DFT results

| Formula | Space group | System | Method | Calculated energy gap [eV] | measured |
|---|---|---|---|---|---|
| tetragonal CdAg2I4 | I-42m | - | vdW-DF3-opt2 | 1.52 | - |
| hexagonal GaBNAs | P-6m2 | (0001) in-plane biaxial strain of -0.5% | HSE06+D3(BJ) | 0.41 | - |
| Ra2YSbO6 | Fm-3m | - | HSE | 5.36 | - |
| hexagonal lanthana | P-3m1 | (10-10) in-plane biaxial strain of +2.4% | DD-r2SCANH | 5.96 | unstrained La2O3 (P-3m1): band gap = 6.0 eV (approximate) |
| tetragonal MgZnO2 | P4/mmm | 3/3 SL | r²SCAN | 2.48 | Mg0.5Zn0.5O (alloy): band gap = 4.5 eV (film) |
| hexagonal TaRhPt | P6_3/mmc | fixed TaRhCo cell | r²SCAN | 0.00 | - |
| monoclinic Ca2AlGaTa2O10 | C2 | - | HSE | 5.44 | - |
| tetragonal Mg2CdZnS4 | P-42m | - | PBE0-1/3 | 4.72 | - |
| orthorhombic potassium aurate (KAuO2) | Cmcm | (001) in-plane biaxial strain of -0.75% | HSE | 3.22 | - |
| Mg2La | Fd-3m | on the lattice of Mg2Y | PBEsol+SOC | 0.00 | unstrained Mg2La (C15, Fd-3m): band gap = 0 eV (a metal, no gap) |
| rhombohedral MgZnTe2 | R3m | - | revM06 | 3.84 | - |
| monoclinic AgPbCl3 | Pm | - | HSE | 3.91 | - |